Calculated properties

AlTe [R-3m], -1.5% biaxial strain in the (0001) plane | r²SCANh | theoretical smallest direct gap 2.917 eV